Computed values

compound & space group & system & functional & remark & result \\
\hline
α-cristobalite SiO2(101) with 4.9 single silanols per nm² & - & band of the antisymmetric Si-O stretch of O bonded to two Si (mixed with the rock of CH3 bonded to N; one mode per cell) at the reacting site after the step O-SiMe3* + SiH(NMe2)3 → O-SiH(NMe2)2* + SiMe3(NMe2) (earlier: SiMe3(NMe2) binds at O-H and loses NMe2 as HNMe2), 1.6 nm² cell & r²SCAN+rVV10 & such values missed their lab check in r2SCAN+rVV10; the product may have lower forms & harmonic frequency 1109 cm⁻¹ \\
hydroxyl-terminated hexagonal La2O3(0001) with a surface OH density of 10.0 nm⁻² & - & band of the O-H stretch of weakly hydrogen-bonded OH bonded to three La (the higher in wavenumber of 2 such; 2 modes per cell) at the reacting site before the step O-H* + MoO2Cl2 → O-MoO2Cl* + HCl, simulation cell of 1.2 nm² & rev-vdW-DF2 & such values missed their lab check in r2SCAN+rVV10; one of several forms of this termination & ω_harm (intensity-weighted mean) 3654 cm⁻¹ \\
interstitial H near the interface of amorphous HfO2 on amorphous SiO2 & - & 0.8 Å into the amorphous HfO2 from interface 1, bonded to 1 O at charge +1, bonded to 2 Hf at charge -1 & hybrid DFT (HSE06) & one site in one model; this method missed its lab check & +1/-1 CTL referenced to the VBM of amorphous HfO2 3.65 eV; depth of the (+1/-1) defect level below the conduction band edge of amorphous HfO2 1.90 eV; +1/-1 CTL referenced to the VBM of amorphous SiO2 4.48 eV; depth of the (+1/-1) defect level below the conduction band edge of amorphous SiO2 3.00 eV \\
TiTaN2 & I41/amd & vacancy-mediated migration of Si, alloy with ordered site occupancy, diffusing atom at a N lattice site, forming a pair with a missing N atom & optB86b-vdW on r²SCAN geometries & not checked against measurements; activation energies built on it missed their lab check & migration energy in the (001) plane 2.66 eV; upper-bound activation energy for migration in three dimensions 2.74 eV; E_saddle,max (solute hops) − E_min (solute–vacancy pair) 2.66 eV \\
hydroxylated anatase TiO2(001), with 4.7 terminal OH per nm² & - & recoil ejection of H from the surface, individual trajectory of hydrogen recoiling perpendicularly outward from the very top of the slab, initial kinetic energy 5.955 eV, 1 H–O bond to the surface, 0 K, 1.28 nm² cell & r²SCAN molecular dynamics & - & perpendicular kinetic energy E⊥ of H at 1.71 fs 3.76 eV; perpendicular kinetic energy E⊥ of H at 4.1 fs 1.38 eV; perpendicular kinetic energy E⊥ of H at 8.46 fs 0.41 eV; perpendicular kinetic energy E⊥ of H at 15.19 fs 0.21 eV \\
O_i in a-In-Zn-O (In:Zn = 5:1) & - & - & hybrid DFT (HSE06) & a learned potential made the glass; not checked against measurements; it may sooner change its charge at most sites; a lower hop is often missed & standard deviation over sites of the lowest single-hop barrier (charge -2, the spare oxide ion moves on) 0.33 eV; standard deviation over sites of the lowest single-hop barrier (charge 0, the O-O bond passes to another pair of O) 0.20 eV \\
monoclinic HfO2 & P21/c & Sc on Hf's site next to a vacancy of O, on the O site with 4 Hf neighbours at a mean 2.20 Å, net spin 0 μB at charge -1 and 1 μB at charge -2 & hybrid DFT (HSE06) & the pair isn't bound at some charges; the host also self-traps holes; such energies were too low in their lab check & vertical PL energy, valence band hole captured by the defect at q = -2 4.83 eV \\
hydroxylated bixbyite Y2O3(111) substrate with 3.1 × 10¹⁴ bridging OH groups/cm² & - & C atom (in C2H5S; bonded to 3 H and C) of reacted EtSH (split into C2H5S (on Y) and H (on O)), areal coverage of 0.52 per square nanometer & PBEsol ΔSCF on r²SCAN+rVV10 geometries & not checked against measurements; other products may be lower & C 1s CLS (reference: C bonded to 3 H and C in gas-phase C2H5SH) -1.81 eV \\
4-atom Mn cluster on TiN(111) capped by 1 ML O occupying the N sites of the following layer & - & adsorbed without reacting with the surface & r²SCAN+rVV10 & this method missed its lab check; an idealized termination & heaped or upright minus flat-lying energy difference 0.54 eV \\
reaction RhCl3* → RhCl2* + Cl* on Si-terminated MnP-type RhSi(011) (axes b < a < c) precovered with 7.6 Cl per nm² & - & A = 1.58 nm² & optB88-vdW//rev-vdW-DF2 & the same calculation in rev-vdW-DF2 missed its lab check on clean surfaces' barriers; the layer rearranges into a higher form than its reference, and a lower one may exist; any barrier to entering the layer is left out & transition-state energy relative to the gas-phase reactant -2.37 eV \\
HfO2:Y,H (P21/c monoclinic) with 6.25% cation-site Y and 3.12% anion-site H & - & fully relaxed, single Hf30Y2O62H2 SQS & DFT (PBEsol) & not checked against measurements & energy referenced to the polar Pca21 structure -52.7 meV per formula unit \\
GaN & - & Pt interstitial (Pt_{i}), charge +1, spin 1/2, about C1 symmetry, nucleus: Ga with 4 N at 1.92 to 1.98 Å and 1 Pt at 2.65 Å, 2.65 Å from the atom with the most spin & hybrid DFT (HSE06) & the sign means little, as η is near 1 & ⁶⁹Ga quadrupole coupling constant 18.2 MHz; asymmetry parameter η 0.91 \\
a-InGaZnO (In:Ga:Zn = 3:1:2) & - & Zn atom (bonded to 4 O; 3.38 Å from the defect) at an O vacancy holding two H (charge 0; as two H on metals; the missing O was bonded to 1 In and 2 Zn; nearest metals Zn at 2.0 Å, In at 2.0 Å, Zn at 2.3 Å, In at 3.2 Å and Ga at 3.5 Å) & HSE06 on r²SCAN geometries & such values missed their lab check; a learned potential made the glass & ⁶⁷Zn quadrupolar coupling constant C_Q -32.2 MHz \\
initially clean Cu2O(111) with 9.7 adsorbed HCl molecules per nm² & - & removal of one surface atom as CuCl(g), cell area 1.24 nm² & RPBE//r²SCAN+rVV10 & not checked against measurements; a rebuilt layer, which a real surface needn't reach; an upper bound & minimum removal energy over the sites sampled, any ligands coming from the surface 1.68 eV \\
atomic N adsorbed on amorphous Si3N4 with 4.3 F and 4.3 NH per nm² & - & surface concentration 0.86E14 cm-2 & r²SCAN+rVV10 & not checked against measurements; one small patch, and a learned potential made the glass; the surface is metastable, as it has a lower form; a bond of the surface opens & Ead (negative values indicate attraction to the surface) -2.86 eV; adsorption energy relative to ½ N2 1.94 eV \\
amorphous In-Zn oxide (In:Zn = 2:1) & - & O atom (bonded to 3 In at 2.09 to 2.12 Å), defect-free, quenched sample 6 & DFT (r2SCAN) & such values missed their lab check; a learned potential made the glass & ¹⁷O quadrupolar coupling constant C_Q 4.90 MHz; electric field gradient asymmetry parameter 0.57 \\
low-density amorphous InGaZnO4 (5.53 g/cm³) with one O atom replaced by F & - & O site, original bond lengths Zn–O 1.82 Å, Ga–O 1.90 Å, In–O 2.21 and 2.49 Å & HISS & a learned potential made the glass; not checked against measurements; one site in one model; one of its charges may have a lower form; includes a lasting rearrangement of the glass & charge-state transition level (1−/1+) under the CBM -0.04 eV \\
conversion of HF + Hf(OH)3(OHfF2(OH)) to HfF3(OH) + Hf(OH)4 in water & - & purely implicit solvation in pure water, undissociated molecules at 1 M & DLPNO-CCSD(T)/CBS//B3LYP-D4 plus ωB97M-V/SMD solvation & checked against only a few measurements; the continuum hydrates HF too weakly & free energy of reaction ΔGr (T = 25 °C) -34.7 kJ mol⁻¹ \\
Σ9 asymmetric tilt boundary about [1-10] in bcc Ta, with boundary planes (552) and (-1-12) & - & - & DFT (PBEsol) & not checked against measurements; may depend on the cell's size & W_sep (work of separation) 4.47 J/m² \\
arsenic vacancy near the interface between Al2O3 and Ga-terminated GaAs(001) & - & 1.7 Å into the GaAs from interface 1, its upper cation-terminated (001) face against Al2O3 & HISS & one site in one model; shallow levels aren't counted; the defect moves or rebonds away from this site; includes a wider rearrangement of the stack & stable defect charge at EF − EV = 0, with EV that of GaAs 3 e; q (EF at GaAs CBM) -3 e \\
ZrC & Fm-3m & vacancy-mediated migration of Ag, C-site substitutional–vacancy pair, vacancy also on the C site & DFT (r2SCAN) & - & QB(Ag, TS) from Bader charge analysis -0.77 e; magnetic moment of Ag at the transition state 0 Bohr magnetons; transition-state relaxation volume 22.5 Å3; minimum Ag-C distance at the transition state 2.30 Å; minimum Ag-Zr distance at the transition state 2.57 Å \\
a vacancy of O at the 180° domain wall on (11-20) in wurtzite ZnO & - & the armchair inversion boundary, charge 0, one defect per 116 Å² of wall, wall moving held flat & PBEsol on r²SCAN+rVV10 geometries & not checked against measurements & energy barrier for the DW to step through the point defect, easy direction of motion 0.956 eV; barrier to the wall stepping through the defect in the less favorable direction 0.957 eV; Ea for domain-wall motion past the defect (overall, easy direction) 1.058 eV; overall energy barrier for the domain wall to pass the defect, harder direction 1.058 eV; intrinsic domain-wall motion barrier (no defect) for the same wall area 0.956 eV \\
otherwise H-terminated Ge(001)-(2×1) & - & reaction AsH2* + H* → AsH* + H2(g) (elimination from an adsorbed fragment; the group's H leaves with the other site's H) at the two atoms of one dimer (Ge-AsH2 and Ge-H), surface supercell of 2.56 nm² & r²SCAN+rVV10 & not checked against measurements; the path's product lies well above the lowest & energy change of reaction, final state = separated products 1.71 eV; surface reaction energy excluding product desorption 1.68 eV; desorption energy E_des (gaseous product) 0.03 eV \\
theta-Al2O3 & - & H-vacancy pair (H_{i}–V_{Al}), defect charge +1, S = 3/2, Al position (4 × O, d_avg = 1.77 Å), ~Cs point symmetry & hybrid DFT (HSE06) & - & combined contribution of all aluminum atoms to the net spin magnetisation -0.06 electrons; combined contribution of all hydrogen atoms to the net spin magnetisation 0.00 electrons; combined contribution of all oxygen atoms to the net spin magnetisation 3.06 electrons \\
the reaction Ni(PF3)* → Ni* + PF3* on Ni-terminated δ-Ni2Si(100) (axes b < a < c) precovered with 8.6 SiCl per nm² & - & 1.05 nm² cell & rev-vdW-DF2 & the layer has a lower arrangement that the search missed; the layer rearranges into a higher form than its reference, and a lower one may exist & length of the breaking Ni-P bond in the transition state 3.01 Å; transition-state imaginary-mode wavenumber with immobile slab atoms, sign dropped 52 cm⁻¹; Bader charge on the adsorbate in the transition state (net) -0.02 e; zero-point energy correction to the forward activation energy -0.03 eV \\
4H-SiC & P63mc & Mg on Si's site next to P on C's site, on the quasi-cubic site of C and the quasi-cubic site of Si, net spin 1 μB at charge 0 and 0 μB at charge -1 & hybrid DFT (HSE06) & - & mass-weighted structural difference ΔQ = (Σ mi ΔR_i²)^½ between charge states 0 and -1 0.88 amu^½ Å; largest atomic displacement between the 0 and -1 charge states 0.07 Å \\
SiH2I adsorbed on Si-terminated NbSi2(10-12) precovered with 6.5 Br per nm² & - & A = 1.53 nm² & rev-vdW-DF2 & this method missed its lab check on clean surfaces; the surface itself rearranges; the layer rearranges into a higher form than its reference, and a lower one may exist & E_form (ref. SiH4(g), HI(g), H2(g)) -0.60 eV \\
polar orthorhombic (space group No. 29) ZrO2 with La on 6.25% of cation sites, compensating V_O on 1.56% and uncompensated V_O on 3.12% of O sites & - & zero stress, one Zr30La2O61 SQS supercell, coherent switching, oxygen moving across the cation planes, Pbcm pathway & DFT-LDA & not checked against measurements; an electronic state is unsure & energy of the polarization-reversed state with respect to the starting state, for a fixed dopant arrangement 5.7 meV per formula unit \\
outward N diffusion at Mo(111) & - & adsorbed nitrogen at 5.8 atoms per nm² (3 per cell), only the most loosely bound atom below the surface, moving from its most favorable site between 2.15 and 4.3 Å deep to the most favorable one at most 2.15 Å deep & BEEF-vdW on rescaled rev-vdW-DF2 geometries & not checked against measurements & effective barrier for the overall process, ZPE not included 1.22 eV \\
first saddle point for aqueous H3PO4/H3O⁺ cleavage of the Si-N bond of Si(NHSiH3)2(NH2)-NH2, a cluster model of SiN_x, with H3PO4 as the etchant & - & 3 further explicit waters, etchant at 1 mol/L, its parts already together, associative path; at this point: Si-O forms & ωB97M-V/SMD//B3LYP-D4 & - & WBI(Si–N_leaving) 0.58; central Si atomic charge (IAO) 1.78 e; charge of the departing N atom in the intrinsic atomic orbital basis -0.79 e; Wiberg bond index (WBI) for the incipient Si–O bond 0.08 \\
Ti substituting for Al at the coincidence interface of NiAl(110) with Ru(0001) & - & one solute atom per 0.93 nm², matched at 8:15 surface cells, rotated by 30°, Ru strained by -0.2% and -2.2% & DFT (r2SCAN) & not checked against measurements; an idealized interface, with no sites tried inside the Ru & segregation energy at the most stable site, relative to a substitutional site in bulk NiAl (negative = favorable segregation) -0.37 eV \\
a-InGaO (In:Ga = 1:2) & - & 48 Ga atoms, undefected host, quenched structure no. 4 & DFT (r2SCAN) & not checked against measurements; a learned potential made the glass & mean initial-state 1s binding energy of the 26 Ga atoms bound to 4 O minus that of all Ga atoms 0.04 eV; mean initial-state 1s binding energy of the 19 Ga atoms bound to 5 O minus that of all Ga atoms -0.01 eV; mean initial-state 1s binding energy of the 3 Ga atoms bound to 6 O minus that of all Ga atoms -0.29 eV \\